SevenNet-l3i5 (machine-learned potential) run on Nb2Ni intermetallic (space group Cmmm), Amm2 order (remark: doubtful: it relaxed to a cell whose proportions differ from the given one's by over 8%) finished: ΔEf = -0.03 eV atom⁻¹
HSE06 run on TaPd intermetallic (space group P4/nmm) finished: ΔEf = -0.50 eV atom⁻¹